DFT results

Q: What does PET-MAD scaled to r2SCAN, in a cluster expansion on structures that the potential relaxed and DFT didn't give for monoclinic HgZn2Te3 (space group Cc) (pair: Hg Zn)?
A: The DFT-scaled disordering temperature from a machine-learning potential's cluster expansion is 110 K, the T for full site disorder (MLIP-based CE, DFT-scaled) is 110 K, the proportion of anti-site defects at 1000 K (MLIP-based CE, DFT-scaled) is 66.7 % and the DFT-scaled ordering energy (ML potential cluster expansion) is 5 meV/atom.

Q: What does r2SCAN+rVV10 give for orthorhombic La2GeSi2 (space group Cmcm)?
A: The V/N is 23.6 Å³/atom.